r²SCAN+rVV10 gives monoclinic GeAsSe [C2/m] a one-dimensional rms displacement of Ge atoms at 298 K of 0.107 Å, a one-dimensional rms displacement of As atoms at 298 K of 0.108 Å and a one-dimensional rms displacement of Se atoms at 298 K of 0.125 Å.
DFT-r2SCAN predicts that CaGa2P2 [P63/mmc] has a one-dimensional rms displacement of Ca atoms at 298 K of 0.091 Å, a one-dimensional rms displacement of Ga atoms at 298 K of 0.087 Å and a one-dimensional rms displacement of P atoms at 298 K of 0.082 Å.
DFT-r2SCAN predicts that tetragonal BaAlGeF [P4/nmm] has a one-dimensional rms displacement of Ba atoms at 298 K of 0.097 Å, a one-dimensional rms displacement of Al atoms at 298 K of 0.095 Å, a one-dimensional rms displacement of Ge atoms at 298 K of 0.092 Å and a one-dimensional rms displacement of F atoms at 298 K of 0.110 Å.
DFT-r2SCAN gives orthorhombic K2Ni3S4 [Fddd] a one-dimensional rms displacement of K atoms at 298 K of 0.157 Å, a one-dimensional rms displacement of Ni atoms at 298 K of 0.113 Å and a one-dimensional rms displacement of S atoms at 298 K of 0.121 Å.
DFT-r2SCAN gives monoclinic Gd2MoO6 a one-dimensional rms displacement of Gd atoms at 298 K of 0.070 Å, a one-dimensional rms displacement of Mo atoms at 298 K of 0.067 Å and a one-dimensional rms displacement of O atoms at 298 K of 0.088 Å.
r²SCAN+rVV10 predicts that orthorhombic BaSeS3 [Pnma] has a one-dimensional rms displacement of Ba atoms at 298 K of 0.120 Å, a one-dimensional rms displacement of Se atoms at 298 K of 0.105 Å and a one-dimensional rms displacement of S atoms at 298 K of 0.123 Å.
DFT-r2SCAN predicts that tetragonal MgTiRh4Zn2 [P4/mmm] has a one-dimensional rms displacement of Mg atoms at 298 K of 0.076 Å, a one-dimensional rms displacement of Ti atoms at 298 K of 0.073 Å, a one-dimensional rms displacement of Rh atoms at 298 K of 0.067 Å and a one-dimensional rms displacement of Zn atoms at 298 K of 0.073 Å.
r²SCAN+rVV10 predicts that HfS2 [R-3m] has a one-dimensional rms displacement of Hf atoms at 298 K of 0.096 Å and a one-dimensional rms displacement of S atoms at 298 K of 0.093 Å.
DFT-r2SCAN gives monoclinic ZnBe2Se3 [Cc] a one-dimensional rms displacement of Zn atoms at 298 K of 0.098 Å, a one-dimensional rms displacement of Be atoms at 298 K of 0.096 Å and a one-dimensional rms displacement of Se atoms at 298 K of 0.081 Å.
r²SCAN+rVV10 gives orthorhombic KCaBr3 (potassium calcium bromide) [Pnma] a one-dimensional rms displacement of K atoms at 298 K of 0.189 Å, a one-dimensional rms displacement of Ca atoms at 298 K of 0.132 Å and a one-dimensional rms displacement of Br atoms at 298 K of 0.170 Å.
r²SCAN+rVV10 gives telluronevskite (Bi3TeSe2) [P-3m1] a one-dimensional rms displacement of Bi atoms at 298 K of 0.128 Å, a one-dimensional rms displacement of Te atoms at 298 K of 0.111 Å and a one-dimensional rms displacement of Se atoms at 298 K of 0.108 Å.
DFT-r2SCAN gives δ-Y2S3 [P21/m] a one-dimensional rms displacement of Y atoms at 298 K of 0.088 Å and a one-dimensional rms displacement of S atoms at 298 K of 0.090 Å.
DFT-r2SCAN predicts that Sr2LaSbO6 [P21/c] has a one-dimensional rms displacement of Sr atoms at 298 K of 0.091 Å, a one-dimensional rms displacement of La atoms at 298 K of 0.072 Å, a one-dimensional rms displacement of Sb atoms at 298 K of 0.057 Å and a one-dimensional rms displacement of O atoms at 298 K of 0.098 Å.
DFT-r2SCAN gives LaYS3 [P21/m] a one-dimensional rms displacement of La atoms at 298 K of 0.086 Å, a one-dimensional rms displacement of Y atoms at 298 K of 0.085 Å and a one-dimensional rms displacement of S atoms at 298 K of 0.092 Å.
r²SCAN+rVV10 predicts that beta-hafnium nitride bromide has a one-dimensional rms displacement of Hf atoms at 298 K of 0.065 Å, a one-dimensional rms displacement of N atoms at 298 K of 0.073 Å and a one-dimensional rms displacement of Br atoms at 298 K of 0.087 Å.
DFT-r2SCAN gives monoclinic LiSrC3O3N3 [C2/c] a one-dimensional rms displacement of Li atoms at 298 K of 0.116 Å, a one-dimensional rms displacement of Sr atoms at 298 K of 0.095 Å, a one-dimensional rms displacement of C atoms at 298 K of 0.088 Å, a one-dimensional rms displacement of O atoms at 298 K of 0.107 Å and a one-dimensional rms displacement of N atoms at 298 K of 0.097 Å.
DFT-r2SCAN gives hexagonal Cu6GeWS8 [P63mc] a one-dimensional rms displacement of Cu atoms at 298 K of 0.115 Å, a one-dimensional rms displacement of Ge atoms at 298 K of 0.084 Å, a one-dimensional rms displacement of W atoms at 298 K of 0.081 Å and a one-dimensional rms displacement of S atoms at 298 K of 0.094 Å.
DFT-r2SCAN predicts that antifluorite potassium monoxide has a one-dimensional rms displacement of K atoms at 298 K of 0.137 Å and a one-dimensional rms displacement of O atoms at 298 K of 0.128 Å.
DFT-r2SCAN predicts that trigonal dichromium trisulfide has a one-dimensional rms displacement of Cr atoms at 298 K of 0.072 Å and a one-dimensional rms displacement of S atoms at 298 K of 0.076 Å.
DFT-r2SCAN predicts that cubic Ba2IrTaO6 [Fm-3m] has a one-dimensional rms displacement of Ba atoms at 298 K of 0.072 Å, a one-dimensional rms displacement of Ir atoms at 298 K of 0.046 Å, a one-dimensional rms displacement of Ta atoms at 298 K of 0.051 Å and a one-dimensional rms displacement of O atoms at 298 K of 0.077 Å.
DFT-r2SCAN predicts that orthorhombic LaAuOS [Cmme] has a one-dimensional rms displacement of La atoms at 298 K of 0.079 Å, a one-dimensional rms displacement of Au atoms at 298 K of 0.106 Å, a one-dimensional rms displacement of O atoms at 298 K of 0.087 Å and a one-dimensional rms displacement of S atoms at 298 K of 0.104 Å.
r²SCAN+rVV10 predicts that rhombohedral CsLuSe2 [R-3m] has a one-dimensional rms displacement of Cs atoms at 298 K of 0.130 Å, a one-dimensional rms displacement of Lu atoms at 298 K of 0.091 Å and a one-dimensional rms displacement of Se atoms at 298 K of 0.094 Å.
DFT-r2SCAN predicts that orthorhombic Na3VOS3 [Cmc21] has a one-dimensional rms displacement of Na atoms at 298 K of 0.158 Å, a one-dimensional rms displacement of V atoms at 298 K of 0.107 Å, a one-dimensional rms displacement of O atoms at 298 K of 0.124 Å and a one-dimensional rms displacement of S atoms at 298 K of 0.136 Å.
DFT-r2SCAN gives full-Heusler Rh2MnGe a one-dimensional rms displacement of Rh atoms at 298 K of 0.068 Å, a one-dimensional rms displacement of Mn atoms at 298 K of 0.067 Å and a one-dimensional rms displacement of Ge atoms at 298 K of 0.071 Å.